DFT results

| Formula | Space group | Theory | Remark | E_form [eV atom⁻¹] |
|---|---|---|---|---|
| TaNb2MoP4 | P3m1 | LDA | - | -1.00 |
| RuAg | P3m1 | r2SCAN-L | doubtful: it includes the strain energy of another functional's geometry | 0.33 |